Simulation summary

P2 S4 Se2 Sn1 (P1) was studied in HSE06, where its calculated bandgap energy equals 1.6 eV. C2 Ru2 Sc1 (Pbcm) was studied in r2SCAN, where its net magnetic moment μ equals 0.0 μB per atom. Within rev-vdW-DF2, Cd1 Cl1 F2 Tl1 (P4mm) is found to have a formation energy of -1.8 eV per atom. indium tribromide (P21/c) was studied in r2SCAN+rVV10, where its net magnetic moment μ equals 0.0 μB per atom.